Computed values

the Y-Au-Ga compound Y2Au8Ga (Immm) was studied in DFT-r2SCAN, where its calculated band gap equals 0.00 eV. Within r2SCAN+U, MgV6O14(OH)2·2H2O (P1) is found to have a nearest neighbours (O–H) of 0.97 Å, a nearest neighbours (V–O) of 1.60 Å and a nearest neighbours (Mg–O) of 2.05 Å. Within r2SCAN+rVV10, C15H19NO4 (P-1) is found to have an electron effective mass of 15.00 m_e. the K-Na-Au-Bi compound KNaAuBi (P2_1/m) was studied in DFT-HSE06, where its calculated band gap equals 0.96 eV. Within DFT-r2SCAN, the Y-Pt-Cu compound Y6PtCu5 (Cmmm) is found to have a permittivity at 633 nm (ε1) of -3.2 and a permittivity at 633 nm (ε2) of 5.8. the V-Ir compound VIr8 (I4/mmm) was studied in DFT-r2SCAN (remark: metallic, and in good metals electrons carry most of the heat), where its bulk over shear modulus equals 1.61, its longitudinal sound speed equals 5.63 km/s, its transverse sound speed equals 3.28 km/s, its mean sound speed equals 3.64 km/s, its Debye temperature equals 449 K and its minimum lattice thermal conductivity equals 1.2 W/(m K). NaAgRuF6 (P-31c) was studied in DFT-r2SCAN, where its mean Bader basin volume (Na) equals 8.3 Å³, its mean Bader basin volume (Ag) equals 20.3 Å³, its mean Bader basin volume (Ru) equals 10.7 Å³ and its mean Bader basin volume (F) equals 15.2 Å³. Hg2Ni2OF6 (Fd-3m) was studied in r2SCAN+U, where its bulk over shear modulus equals 3.51, its longitudinal sound speed equals 4.59 km/s, its transverse sound speed equals 2.09 km/s, its mean sound speed equals 2.35 km/s, its Debye temperature equals 300 K and its minimum lattice thermal conductivity equals 0.90 W/(m K).